Simulation summary

| crystal | symmetry | theory | remark | energy relative to the composition-weighted average of HfZrGe2O8 and HfZrSi2O8 in their I-4 forms [meV/atom] |
|---|---|---|---|---|
| ordered Hf0.5Zr0.5Si0.5Ge0.5O4 | I-4, #82 | PBE | doubtful: it includes the strain energy of another functional's geometry | 6.516 |